DFT results

Rb2Bi2(SeO3)3F2 (Cm) / r²SCAN / DOS effective mass md* of the conduction band 0.62 m_0 / Nc at 300 K 1.2e+19 cm⁻³ / energy offset of the second conduction band from the first 0.37 eV / effective mass (holes) 3.4 m_0 / density of states effective mass of holes 4.4 m_0 / valence band effective density of states Nv at 300 K 2.3e+20 cm⁻³